interstitial H in amorphous In-Ga-Mg oxide (In:Ga:Mg = 1:1:1), 154-atom sample no. 4 / HSE06 (remark: a learned potential made the glass; not checked against measurements; the RPA puts such levels lower in energy) / transition level below conduction band (+1/-1, between each charge's most stable site, counting only the hydride at -1): -0.60 eV / transition level below conduction band (+1/-1, between each charge's most stable site): -0.25 eV
rhombohedral MoS2, Ni interstitial / DD-RSH-CAM (remark: a lower state may be missing; less sure for a partly filled d or f shell; a charge may not be stable; this method missed its lab check) / transition level below conduction band (+2/+1): 0.44 eV / transition level below conduction band (+1/0): 0.25 eV
F on O's site in amorphous In-Ga-Zn oxide (In:Ga:Zn = 1:4:1), at an O site originally bonded to Ga at 1.81 Å, Ga at 1.91 Å, In at 2.12 Å / DD-PBE0 (remark: a learned potential made the glass; not checked against measurements; one site in one model; one of its charges may have a lower form) / transition level below conduction band (+1/-1): -0.46 eV
interstitial O in amorphous InGaZnO4 of low density (5.24 g/cm³), at a site where it rests at charge 0 as a peroxide ion, with O bonded to Ga at 1.93 Å, Zn at 2.25 Å, In at 2.48 Å, and O bonded to Zn at 2.11 Å, In at 2.15 Å, Zn at 2.38 Å / r2SCAN (remark: a learned potential made the glass; not checked against measurements, and a related check on crystals missed; a single hole may be bound too weakly; one site in one model; includes a lasting rearrangement of the glass; a lower form of another sort isn't counted) / transition level below conduction band (-1/-2): 1.24 eV / transition level above valence band (-1/-2): 0.26 eV
H interstitial in amorphous In-Ge-O (In:Ge = 5:1), structure 5, 155 atoms per cell / r2SCAN (remark: a learned potential made the glass; not checked against measurements; the RPA puts such levels lower in energy; the trap may ionise in a larger cell) / transition level below conduction band (+1/-1, between each charge's most stable site): -0.85 eV
B-Nb2O5 (C2/c), interstitial B / DD-RSH-CAM (remark: a lower state may be missing; this method missed its lab check) / transition level below conduction band (+3/+2): 0.99 eV / transition level below conduction band (+2/+1): 0.61 eV
Cl on N's site beside Cl on N's site in free-standing monolayer h-BN / dielectric-dependent range-separated hybrid r²SCAN (remark: the same atoms are lower as another defect; the conduction band edge is a weakly bound state; such values missed their lab check) / transition level below conduction band (0/-1): 1.82 eV
interstitial O2 molecule in amorphous In-Ga-Zn oxide (In:Ga:Zn = 2:1:3), at a site beside a void where it rests at charge 0 as a triplet O2 molecule, with O bonded to Zn at 2.36 Å, Zn at 2.43 Å, and O bonded to Zn at 2.20 Å / HISS (remark: a learned potential made the glass; not checked against measurements, and a related check on crystals missed; one site in one model; includes a lasting rearrangement of the glass) / transition level below conduction band (-1/-2): 1.57 eV
oxygen interstitial defect in amorphous In-Ga-Zn oxide of metal composition In:Ga:Zn = 2:1:2, site hosting a peroxide anion at net defect charge 0, cation–O distances 1.95 Å (Zn) and 2.14 Å (In) for one atom, 2.17 and 2.34 Å (both In) for the other / HISS (remark: a learned potential made the glass; not checked against measurements, and a related check on crystals missed; one site in one model) / transition level below conduction band (0/-2): 0.98 eV
monoclinic ZrO2, Cr interstitial / HSE06 (remark: a lower state may be missing; less sure for a partly filled d or f shell; a charge may not be stable; the host's gap may be too narrow; this method missed its lab check) / transition level below conduction band (0/-1): 0.29 eV
Cl on O's site in amorphous In-Ga-Zn oxide (In:Ga:Zn = 5:1:6), at an O site originally bonded to Ga at 1.87 Å, Zn at 2.02 Å, Zn at 2.10 Å, Zn at 2.14 Å / HISS (remark: a learned potential made the glass; not checked against measurements; one site in one model; one of its charges may have a lower form; may include the glass's own relaxation; includes a lasting rearrangement of the glass) / transition level below conduction band (+1/-1): -0.86 eV
F_O defect in a-Ga-Zn-O (Ga/Zn = 5/1), O site, originally CN = 3 with r(O–Ga) = 1.83, 1.84, 1.92 Å / HSE06 (remark: a learned potential made the glass; not checked against measurements; one site in one model; one of its charges may have a lower form; the ion has left its site, so it's more like an interstitial near a neutral vacancy; includes a lasting rearrangement of the glass) / transition level below conduction band (+1/-1): 0.18 eV
N_O defect in a-In-Zn-O (In/Zn = 1/5), at an O site with original Zn–O bonds of 2.08 and 2.08 Å and In–O bonds of 2.20 and 2.31 Å / DD-PBE0 (remark: a learned potential made the glass; not checked against measurements, and a related check on crystals missed; one site in one model; includes a lasting rearrangement of the glass) / transition level below conduction band (+1/-1): 0.93 eV
V_O defect in amorphous In-W oxide, In/W = 14/1, avg. over sites / r2SCAN (remark: a learned potential made the glass; not checked against measurements; the RPA puts such levels lower in energy; single trapped electrons weren't searched, and may be lower in hybrids; some of its traps are shallow in r2SCAN, and may ionise in a larger cell; leaves out sites that trap nothing; at some sites another trap is over 1 eV lower) / transition level below conduction band (+2/0): -0.79 eV / transition level below conduction band (+2/0, after any downhill hop at each charge): -0.90 eV / transition level below conduction band (+2/0, with both charges kept at one site): -0.39 eV
H interstitial in amorphous In-Mg-O (In:Mg = 5:1), structure 6, 145 atoms per cell / HSE06 (relaxed in HSE06) (remark: a learned potential made the glass; not checked against measurements; the RPA puts such levels lower in energy; the trap may ionise in a larger cell) / transition level below conduction band (+1/-1, between each charge's most stable site): -1.00 eV
interstitial O2 molecule in amorphous In-Ga-Zn oxide (In:Ga:Zn = 5:1:3), mean of void-adjacent sites / r2SCAN (remark: a learned potential made the glass; not checked against measurements, and a related check on crystals missed) / transition level below conduction band (0/-2): 0.15 eV / transition level below conduction band (0/-1): 0.33 eV
Cl_O defect in a-In-Ga-O (In/Ga = 2/1), at an O site with original Ga–O bonds of 1.87 and 1.89 Å and In–O bonds of 2.41 and 2.47 Å / r2SCAN (remark: a learned potential made the glass; not checked against measurements; one site in one model; one of its charges may have a lower form; includes a lasting rearrangement of the glass; in a larger cell the conduction band may take its electrons) / transition level below conduction band (+1/-1): -0.95 eV
an O vacancy in amorphous In-Hf oxide (In:Hf = 5:1), mean over 5 sites with 3 In + 1 Hf around the O site / HSE06 (remark: a learned potential made the glass; not checked against measurements; the RPA puts such levels lower in energy; leaves out sites that trap nothing; some of its traps are shallow in r2SCAN, and may ionise in a larger cell) / transition level below conduction band (+2/0, with both charges kept at one site): -0.23 eV